Calculated properties

## dissociation of adsorbed NH into adsorbed H and N on Si-terminated hexagonal MoSi2(10-11)
harmonic transition-state theory on rev-vdW-DF2 results
remark: this method missed its lab check on barriers
200 °C forward rate constant, log10(k/s⁻¹): 0.0
300 °C forward rate constant, log10(k/s⁻¹): 2.4
400 °C forward rate constant, log10(k/s⁻¹): 4.0
log10 of the site-normalized backward rate constant in s⁻¹ at unit coverages, 300 °C: 6.2

## aqueous half-reaction [VOF2(OH)(H2O)2] + e⁻ ⇌ [VOF2(OH)(H2O)]⁻ + H2O
LC-ωPBE-D3(BJ)/SMD//B3LYP-D4 with no outer waters and a literature proton hydration energy results
remark: the same calculation in ωB97M-V/SMD missed its lab check; the method's mean absolute error on like measurements is 0.44 V
standard potential E° vs. SHE: 0.89 V

## Ti substituting for Co at the coincidence interface of Si-terminated CoSi2(111) with Ta-terminated WC-type TaN(0001), substituting on the most compressed Co site, one solute atom per 0.86 nm², matched at 7:12 surface cells, rotated by 10.9°, TaN strained by -2.2% and -2.2%
r2SCAN results
remark: not checked against measurements; an idealized interface, with no sites tried inside the TaN; the solute relaxes over 1 Å off that site
E_seg vs. substitutional solute in bulk CoSi2 (E_seg < 0: segregation favored): -0.15 eV

## beta-gallium sesquioxide (space group No. 12), gallium-site gadolinium, on the 4i site with 6 O neighbours at a mean 2.00 Å, in the growth that favours it most, with chemical potentials relative to the elements of -4.84 eV for Gd and -0.17 eV for Ga
r2SCAN with HSE06 band edges results
remark: the guest's 4f shell is frozen; not checked against measurements
energy of formation for net charge 0 with the electron chemical potential at the VBM: 1.74 eV
energy of defect formation with the Fermi level at the gap centre: 1.74 eV